DFT results

crystal	space group	case	method	remark	result
alpha-quartz silicon(IV) oxide	P3_221	+2% biaxial strain in the (0001) plane, other dimensions held	PET-OMAD-S+D3(BJ) (machine-learned potential)	-	energy relative to the unstrained structure 2.533 meV atom⁻¹; avg. in-plane stress (+ = tension) 1.608 GPa
ordered Ge0.2Si0.8	R3m	+3.38% shear strain between [11-20] and [1-100]	DFT (PBEsol)	-	energy relative to the unstrained structure 4.653 meV atom⁻¹; shearing stress (τ) 2.147 GPa
NbZr2HfO8	Pmm2	+3% uniaxial strain along [100]	DFT (PBEsol)	-	energy relative to the unstrained structure 7.504 meV atom⁻¹; stress along the uniaxial loading direction (positive for tension) 7.531 GPa
tausonite (strontium titanium oxide)	-	-1.5% uniaxial strain along [111]	MACE-MPA-0 (machine-learned potential)	-	energy relative to the unstrained structure 2.401 meV atom⁻¹; stress along the uniaxial loading direction (positive for tension) -4.181 GPa
CuCoTi2	P4/mmm	-1% uniaxial strain along [100]	EAM (force field)	-	energy relative to the unstrained structure 0.177 meV atom⁻¹; stress along the uniaxial loading direction (positive for tension) -0.367 GPa
ordered Sn0.2Ge0.8Se	Cm	-1% biaxial strain in the (001) plane	MACE-MPA-0 (machine-learned potential)	-	energy relative to the unstrained structure 0.836 meV atom⁻¹; avg. in-plane stress (+ = tension) -0.547 GPa
ordered W0.75Mo0.25O3	P4/mmm	-1% uniaxial strain along [001]	DFT (PBEsol)	-	energy relative to the unstrained structure 2.960 meV atom⁻¹; stress along the uniaxial loading direction (positive for tension) -6.568 GPa
Sn2Ni3Sb2	C2/m	-3% uniaxial strain along [001]	MACE-MPA-0 (machine-learned potential)	-	energy relative to the unstrained structure 4.965 meV atom⁻¹; stress along the uniaxial loading direction (positive for tension) -2.911 GPa
LuYO3	P3m1	+1% uniaxial strain along [11-20], other dimensions held	DFT (PBEsol)	-	energy relative to the unstrained structure 1.048 meV atom⁻¹; stress along the uniaxial loading direction (positive for tension) 2.592 GPa
ordered PbZr0.5Ti0.5O3	P4mm	-2% uniaxial strain along [110]	PET-OMAD-S+D3(BJ) (machine-learned potential)	doubtful: it relaxed to a cell whose proportions differ from the given one's by over 8%	energy relative to the unstrained structure 3.010 meV atom⁻¹; stress along the uniaxial loading direction (positive for tension) -3.632 GPa
ordered Ga0.5In0.5P0.5Sb0.5	R3m	+1.6% uniaxial strain along [0001], other dimensions held	PET-MAD-S 1.6 (machine-learned potential)	-	energy relative to the unstrained structure 2.432 meV atom⁻¹; stress along the uniaxial loading direction (positive for tension) 1.747 GPa
ordered Ge0.25Si0.75O2	P3	-1.5% biaxial strain in the (0001) plane, other dimensions held	rigid-ion Morse (force field)	-	energy relative to the unstrained structure 3.491 meV atom⁻¹; avg. in-plane stress (+ = tension) -1.737 GPa
iron monoboride	Pnma	+2% biaxial strain in the (010) plane	DFT (PBEsol)	doubtful	energy relative to the unstrained structure 7.682 meV atom⁻¹
FeMo3N4	P2/m	+1.5% uniaxial strain along [010]	MACE-MPA-0 (machine-learned potential)	-	energy relative to the unstrained structure 2.735 meV atom⁻¹; stress along the uniaxial loading direction (positive for tension) 5.952 GPa
ordered CdSe0.2Te0.8	R3m	-3.6% biaxial strain in the (0001) plane	bond-order (force field)	-	energy relative to the unstrained structure 19.01 meV atom⁻¹; avg. in-plane stress (+ = tension) -2.554 GPa
Mo2Hf2C3	R3m	+2% biaxial strain in the (11-20) plane	PET-MAD-S 1.6 (machine-learned potential)	-	energy relative to the unstrained structure 13.04 meV atom⁻¹; avg. in-plane stress (+ = tension) 8.229 GPa
TiSiC2	P3m1	+1.6% biaxial strain in the (0001) plane, other dimensions held	PET-OMAD-S (machine-learned potential)	-	energy relative to the unstrained structure 7.786 meV atom⁻¹; avg. in-plane stress (+ = tension) 6.468 GPa
Ag2CuAl2	Immm	+1% biaxial strain in the (001) plane	EAM (force field)	doubtful: it relaxed to a cell whose proportions differ from the given one's by over 8%	energy relative to the unstrained structure 1.744 meV atom⁻¹; avg. in-plane stress (+ = tension) 1.741 GPa
PbHgO3	R32	-1% biaxial strain in the (0001) plane	DFT (PBEsol)	-	energy relative to the unstrained structure 1.983 meV atom⁻¹; avg. in-plane stress (+ = tension) -2.098 GPa
rutile germanium oxide	P4_2/mnm	+1.5% biaxial strain in the (001) plane	DFT (PBE)	-	energy relative to the unstrained structure 3.569 meV atom⁻¹; avg. in-plane stress (+ = tension) 4.180 GPa
Zn3CrAs2Cl2	Cmm2	+4.5% shear strain between [010] and [001]	MACE-MPA-0 (machine-learned potential)	-	energy relative to the unstrained structure 3.436 meV atom⁻¹; shearing stress (τ) 1.151 GPa
WSSe	P-3m1	-0.75% uniaxial strain along [11-20]	optB88-vdW	-	energy relative to the unstrained structure 0.671 meV atom⁻¹; stress along the uniaxial loading direction (positive for tension) -1.493 GPa
Co9NbTaTi	P4mm	+2.4% biaxial strain in the (001) plane	PET-OMAD-S (machine-learned potential)	-	energy relative to the unstrained structure 12.82 meV atom⁻¹; avg. in-plane stress (+ = tension) 7.549 GPa
ordered Zn0.75Cd0.25S0.5Se0.25Te0.25	Cm	+1.5% biaxial strain in the (001) plane	Stillinger-Weber (force field)	-	energy relative to the unstrained structure 4.378 meV atom⁻¹; avg. in-plane stress (+ = tension) 1.921 GPa
VTa3O10	Pm	-1.6% biaxial strain in the (001) plane	DFT (PBEsol)	doubtful	energy relative to the unstrained structure 8.585 meV atom⁻¹
ordered Cd0.1Zn0.9	Amm2	+0.75% biaxial strain in the (001) plane	DFT (PBEsol)	doubtful	energy relative to the unstrained structure 0.481 meV atom⁻¹
Ag5Ge2	R-3m	+0.5% biaxial strain in the (10-10) plane	PET-OMat-S (machine-learned potential)	-	energy relative to the unstrained structure 0.153 meV atom⁻¹; avg. in-plane stress (+ = tension) 0.230 GPa
Ce2GaSb4As	I4mm	-1.2% biaxial strain in the (001) plane	PET-OMat-S (machine-learned potential)	-	energy relative to the unstrained structure 2.769 meV atom⁻¹; avg. in-plane stress (+ = tension) -1.515 GPa
Hg3SO6	P3121	-1.2% biaxial strain in the (0001) plane	PET-OMat-S+D3(BJ) (machine-learned potential)	-	energy relative to the unstrained structure 2.248 meV atom⁻¹; avg. in-plane stress (+ = tension) -2.019 GPa
lanthanum yttriate	P-3m1	+1.2% biaxial strain in the (0001) plane	RPBE+SOC	-	energy relative to the unstrained structure 2.954 meV atom⁻¹; avg. in-plane stress (+ = tension) 2.489 GPa
B2 nickel monoaluminide	Pm-3m	-2.4% uniaxial strain along [001]	DFT (PBE)	doubtful	energy relative to the unstrained structure 1.724 meV atom⁻¹
open-framework elemental silicon (Si24)	-	-3% biaxial strain in the (100) plane	spline MEAM (force field)	-	energy relative to the unstrained structure 29.34 meV atom⁻¹; avg. in-plane stress (+ = tension) -7.609 GPa